Calculated properties

Crystal, System, Method, Remark, Result
hydroxylated anatase TiO2(001) surface (4.7 terminal OH/nm²), "Hf atom (bonded to 4 I, and to 2 O of the surface) of intact adsorbed HfI4, θ = 0.78 nm⁻²", r2SCAN ΔSCF on r2SCAN+rVV10 geometries, "its lab check passed, but had no case like this; the real surface's full reconstruction is left out; its calibration, in a metal, may not carry over; less sure for a transition metal in a compound", binding energy Eb of the hafnium 4f7/2 level with respect to the vacuum level of the surface without adsorbates (calibrated to one measured line) 22.38 eV
"O-vacancy defect near the SiO2/Si(001) interface, structure 3", "site in the amorphous SiO2 film, 4.2 Å off interface 1, CN = 2 (Si)", DFT-HSE06, one site in one model; one charge is only metastable; this method missed its lab check, (+2/+1) charge transition level above the Si VBM -0.62 eV; depth of the (+2/+1) transition level below the Si conduction band edge 1.75 eV; thermodynamic transition level ε(+2/+1) relative to the valence band maximum of amorphous SiO2 3.07 eV; energy from the +2/+1 transition level up to the amorphous SiO2 CBM 4.41 eV; (+2/0) charge transition level above the Si VBM -1.70 eV; depth of the (+2/0) transition level below the Si conduction band edge 2.82 eV
"amorphous mixed oxide of indium, gallium and zinc in the atomic proportions 2:3:1", "O atom (bonded to 4 In; 2.87 Å from the defect) at an O vacancy (charge 0; the missing O was bonded to 2 In, 1 Ga and 1 Zn; nearest metals Zn at 1.6 Å, Ga at 1.7 Å, In at 2.4 Å, In at 2.6 Å and In at 3.5 Å)", DFT-r2SCAN, not checked against measurements; a learned potential made the glass; with the core hole its sign may differ, initial-state oxygen 1s core-electron binding energy minus its mean value in the film without defects 0.22 eV; initial-state oxygen 1s core-electron binding energy minus that of the same atom without the defect 0.06 eV
p(2×2)-O on Ir(111) at a quarter monolayer in fcc hollows, "band of the antisymmetric Pt-C stretch of CH3 bonded to Pt (one mode per cell) at the reacting site after the step Pt(MeCp)Me3 → C9H15Pt* + H* (Pt(MeCp)Me3 dissociates at a C-H bond of the ring's methyl), 1.0 nm² surface cell", r2SCAN+rVV10, such values missed their lab check in r2SCAN+rVV10; the product may have lower forms, harmonic vibrational wavenumber ν̃ 561 1/cm; harmonic band position after H → D exchange 514 1/cm
bare Rh(111), "etch step CF4(g) → CF3 (on 1 Rh) + F (on 3 Rh) (CF4 breaking its C-F bond), 0.99 nm² cell", rev-vdW-DF2//r2SCAN+rVV10, not checked against measurements; its electronic state is in doubt; r2SCAN+rVV10's magnetism here may be an artefact, adsorption energy before reaction (negative if bound) -0.14 eV; ΔE_rxn (separated reactants → product) -0.26 eV
Mg1 O1, "V_Mg-F_O pair, charge +2, spin 3/2, about C2v symmetry, nucleus: O with 5 Mg at 2.14 to 2.25 Å, with the most spin, mean of 2 alike", r2SCAN on HSE06 geometries, "HSE06, which gave the structure, may spread the hole too far", ¹⁷O CQ -10.8 MHz; site spin magnetisation (Voronoi-cell integration) 0.607 electrons
missing oxygen atom in amorphous In-Sn oxide with an In-to-Sn atomic ratio of 1:1, "site mean, EF set to the CBM, μ = ½E(O2)", DFT-r2SCAN, a learned potential made the glass; not checked against measurements, ΔEf (charge +2) 2.12 eV
NbOI2-type NbOFCl monolayer with Cl-bridged metal dimers (Cl and F alternating on the bridges), optimized after seeding polar displacements, DFT (LDA), not checked against measurements; it has no polar well; another form is lower than the polar one, VB edge position relative to E_vac on the upper side -5.803 eV; conduction band minimum relative to the top vacuum level -5.372 eV